r²SCAN+rVV10 predicts that 1T-hafnium(IV) sulfide (T/K = 600) has an upper cut-off frequency enclosing 50% of the integrated spectral thermal conductivity κ(ω) of 45 cm^-1 and an upper cut-off frequency enclosing 90% of the integrated spectral thermal conductivity κ(ω) of 121 cm^-1.
r²SCAN predicts that LiNdGeO4 [Pbcn] (at 300 K) has an upper cut-off frequency enclosing 50% of the integrated spectral thermal conductivity κ(ω) of 62 cm^-1 and an upper cut-off frequency enclosing 90% of the integrated spectral thermal conductivity κ(ω) of 161 cm^-1.
r²SCAN predicts that rutile GeO2 [P42/mnm] (at 300 K) has an upper cut-off frequency enclosing 50% of the integrated spectral thermal conductivity κ(ω) of 132 cm^-1 and an upper cut-off frequency enclosing 90% of the integrated spectral thermal conductivity κ(ω) of 318 cm^-1.
r²SCAN+U gives NiFeO3 [R3] (at 600 K) an upper cut-off frequency enclosing 50% of the integrated spectral thermal conductivity κ(ω) of 91 cm^-1 and an upper cut-off frequency enclosing 90% of the integrated spectral thermal conductivity κ(ω) of 206 cm^-1.
r²SCAN gives Mg2Sn3O8 [#12] (T/K = 300) an upper cut-off frequency enclosing 50% of the integrated spectral thermal conductivity κ(ω) of 64 cm^-1 and an upper cut-off frequency enclosing 90% of the integrated spectral thermal conductivity κ(ω) of 164 cm^-1.
r²SCAN+rVV10 gives MgMnGa4Se8 [P-4] (at 600 K) an upper cut-off frequency enclosing 50% of the integrated spectral thermal conductivity κ(ω) of 35 cm^-1 and an upper cut-off frequency enclosing 90% of the integrated spectral thermal conductivity κ(ω) of 74 cm^-1.
r²SCAN predicts that NaNiH3 [#221] (T/K = 300) has an upper cut-off frequency enclosing 50% of the integrated spectral thermal conductivity κ(ω) of 148 cm^-1 and an upper cut-off frequency enclosing 90% of the integrated spectral thermal conductivity κ(ω) of 231 cm^-1.
r²SCAN gives tetragonal spinel LiZnNbO4 [P4322] (at 300 K) an upper cut-off frequency enclosing 50% of the integrated spectral thermal conductivity κ(ω) of 51 cm^-1 and an upper cut-off frequency enclosing 90% of the integrated spectral thermal conductivity κ(ω) of 96 cm^-1.
r²SCAN gives rhombohedral Cr2S3 [R-3] (at 300 K) an upper cut-off frequency enclosing 50% of the integrated spectral thermal conductivity κ(ω) of 78 cm^-1 and an upper cut-off frequency enclosing 90% of the integrated spectral thermal conductivity κ(ω) of 157 cm^-1.
r²SCAN predicts that Gd3BiO7 [#63] (T/K = 300) has an upper cut-off frequency enclosing 50% of the integrated spectral thermal conductivity κ(ω) of 47 cm^-1 and an upper cut-off frequency enclosing 90% of the integrated spectral thermal conductivity κ(ω) of 288 cm^-1.
r²SCAN predicts that Al2GeSe [I-42d] (at 300 K) has an upper cut-off frequency enclosing 50% of the integrated spectral thermal conductivity κ(ω) of 49 cm^-1 and an upper cut-off frequency enclosing 90% of the integrated spectral thermal conductivity κ(ω) of 115 cm^-1.
r²SCAN gives SrDy2O4 [#62] (T/K = 300) an upper cut-off frequency enclosing 50% of the integrated spectral thermal conductivity κ(ω) of 59 cm^-1 and an upper cut-off frequency enclosing 90% of the integrated spectral thermal conductivity κ(ω) of 144 cm^-1.
r²SCAN+rVV10 gives In2TeS2 [#109] (T/K = 600) an upper cut-off frequency enclosing 50% of the integrated spectral thermal conductivity κ(ω) of 21 cm^-1 and an upper cut-off frequency enclosing 90% of the integrated spectral thermal conductivity κ(ω) of 120 cm^-1.
r²SCAN predicts that CuInO(PO4) [#62] (T/K = 300) has an upper cut-off frequency enclosing 50% of the integrated spectral thermal conductivity κ(ω) of 52 cm^-1 and an upper cut-off frequency enclosing 90% of the integrated spectral thermal conductivity κ(ω) of 143 cm^-1.
r²SCAN gives Na3RuO4 [#12] (T/K = 600) an upper cut-off frequency enclosing 50% of the integrated spectral thermal conductivity κ(ω) of 69 cm^-1 and an upper cut-off frequency enclosing 90% of the integrated spectral thermal conductivity κ(ω) of 278 cm^-1.
r²SCAN+rVV10 predicts that BaCa2P2 [#164] (T/K = 600) has an upper cut-off frequency enclosing 50% of the integrated spectral thermal conductivity κ(ω) of 47 cm^-1 and an upper cut-off frequency enclosing 90% of the integrated spectral thermal conductivity κ(ω) of 188 cm^-1.
r²SCAN+rVV10 predicts that Rb2GeS3 [#12] (T/K = 300) has an upper cut-off frequency enclosing 50% of the integrated spectral thermal conductivity κ(ω) of 33 cm^-1 and an upper cut-off frequency enclosing 90% of the integrated spectral thermal conductivity κ(ω) of 84 cm^-1.
r²SCAN gives half-Heusler ScPtBi (T/K = 300) an upper cut-off frequency enclosing 50% of the integrated spectral thermal conductivity κ(ω) of 50 cm^-1 and an upper cut-off frequency enclosing 90% of the integrated spectral thermal conductivity κ(ω) of 87 cm^-1.
r²SCAN gives MoRu3 [#187] (T/K = 600) an upper cut-off frequency enclosing 50% of the integrated spectral thermal conductivity κ(ω) of 142 cm^-1 and an upper cut-off frequency enclosing 90% of the integrated spectral thermal conductivity κ(ω) of 194 cm^-1.
r²SCAN predicts that La2HfO5 [#63] (T/K = 300) has an upper cut-off frequency enclosing 50% of the integrated spectral thermal conductivity κ(ω) of 54 cm^-1 and an upper cut-off frequency enclosing 90% of the integrated spectral thermal conductivity κ(ω) of 175 cm^-1.
r²SCAN predicts that LaV3O9 [P21/m] (at 600 K) has an upper cut-off frequency enclosing 50% of the integrated spectral thermal conductivity κ(ω) of 63 cm^-1 and an upper cut-off frequency enclosing 90% of the integrated spectral thermal conductivity κ(ω) of 607 cm^-1.
r²SCAN+rVV10 predicts that NbP2S6 [#1] (T/K = 300) has an upper cut-off frequency enclosing 50% of the integrated spectral thermal conductivity κ(ω) of 44 cm^-1 and an upper cut-off frequency enclosing 90% of the integrated spectral thermal conductivity κ(ω) of 86 cm^-1.
r²SCAN+rVV10 gives MnP2S6 [#5] (T/K = 600) an upper cut-off frequency enclosing 50% of the integrated spectral thermal conductivity κ(ω) of 55 cm^-1 and an upper cut-off frequency enclosing 90% of the integrated spectral thermal conductivity κ(ω) of 121 cm^-1.
r²SCAN+rVV10 predicts that In(TeO3)F [#14] (T/K = 300) has an upper cut-off frequency enclosing 50% of the integrated spectral thermal conductivity κ(ω) of 40 cm^-1 and an upper cut-off frequency enclosing 90% of the integrated spectral thermal conductivity κ(ω) of 123 cm^-1.
r²SCAN+rVV10 gives SrCr4Se8 [#166] (T/K = 600) an upper cut-off frequency enclosing 50% of the integrated spectral thermal conductivity κ(ω) of 40 cm^-1 and an upper cut-off frequency enclosing 90% of the integrated spectral thermal conductivity κ(ω) of 90 cm^-1.
r²SCAN gives Sr2LaCu2GaO7 [Ima2] (at 600 K) an upper cut-off frequency enclosing 50% of the integrated spectral thermal conductivity κ(ω) of 62 cm^-1 and an upper cut-off frequency enclosing 90% of the integrated spectral thermal conductivity κ(ω) of 429 cm^-1.
r²SCAN+rVV10 predicts that Al2Se2S [#12] (T/K = 600) has an upper cut-off frequency enclosing 50% of the integrated spectral thermal conductivity κ(ω) of 43 cm^-1 and an upper cut-off frequency enclosing 90% of the integrated spectral thermal conductivity κ(ω) of 118 cm^-1.
r²SCAN predicts that PtGeTe [#198] (T/K = 600) has an upper cut-off frequency enclosing 50% of the integrated spectral thermal conductivity κ(ω) of 57 cm^-1 and an upper cut-off frequency enclosing 90% of the integrated spectral thermal conductivity κ(ω) of 99 cm^-1.
r²SCAN predicts that calcium indium oxide [#62] (T/K = 300) has an upper cut-off frequency enclosing 50% of the integrated spectral thermal conductivity κ(ω) of 70 cm^-1 and an upper cut-off frequency enclosing 90% of the integrated spectral thermal conductivity κ(ω) of 215 cm^-1.
r²SCAN gives Zn2MnAl3S8 [#166] (T/K = 300) an upper cut-off frequency enclosing 50% of the integrated spectral thermal conductivity κ(ω) of 59 cm^-1 and an upper cut-off frequency enclosing 90% of the integrated spectral thermal conductivity κ(ω) of 169 cm^-1.
r²SCAN+rVV10 gives SrMg2Bi2 [P-3m1] (at 300 K) an upper cut-off frequency enclosing 50% of the integrated spectral thermal conductivity κ(ω) of 44 cm^-1 and an upper cut-off frequency enclosing 90% of the integrated spectral thermal conductivity κ(ω) of 76 cm^-1.
r²SCAN+U predicts that SrLaCrO4 [#107] (T/K = 600) has an upper cut-off frequency enclosing 50% of the integrated spectral thermal conductivity κ(ω) of 68 cm^-1 and an upper cut-off frequency enclosing 90% of the integrated spectral thermal conductivity κ(ω) of 377 cm^-1.